First-principles data

hybrid DFT (HSE06) run on ScCu2Ag3 (space group Imm2) (remark: doubtful: it includes the strain energy of another functional's geometry) finished: formation energy per atom = -0.09 eV/atom
WC run on Co4PdNi (space group No. 187) (remark: doubtful: it includes the strain energy of another functional's geometry) finished: formation energy per atom = 0.06 eV/atom
hybrid DFT (HSE06) run on Ge2SnF8 (space group No. 12), nanosheet, 1-layer (remark: doubtful: it includes the strain energy of another functional's geometry) finished: formation energy per atom = -2.30 eV/atom
DFT (r2SCAN) run on Sn2TeSeO10 (space group No. 5) finished: formation energy per atom = -1.12 eV/atom
PET-OMAD-S (machine-learned potential) run on Ti3Nb2C2N3 (space group No. 139) finished: formation energy per atom = -1.31 eV/atom
DFT (LDA) run on Ga3Al3N5Sb (space group No. 156) (remark: doubtful: it includes the strain energy of another functional's geometry) finished: formation energy per atom = -0.99 eV/atom
RPA@r2SCAN run on BaSrMgH6 (space group No. 156) finished: formation energy per atom = -0.53 eV/atom
r2SCAN+D3(BJ) run on Sn2Se3Te (space group No. 6) finished: formation energy per atom = -0.35 eV/atom